DFT results

Formula, Case, Functional, Remark, Result
gas-phase reaction MgCl(SMe) → MgCl + SMe, -, ωB97M(2)//PBE0-D3(BJ), not checked against measurements, BDE at 298 K 295.7 kJ/mol
4H-SiC (P63mc) with Sb on 2.08% of the C sites (1.0×10²¹ cm⁻³), "periodic array of neutral dopants, site beside 4 Si (hexagonal), at the undoped r2SCAN lattice, site symmetry 3m, no spin-orbit coupling", r2SCAN, "not checked against measurements; another form is close in energy, and other methods may prefer it", Fermi energy measured from the bottom of the conduction band in the dopant-free host with as many added electrons and a uniform neutralizing background 0.332 eV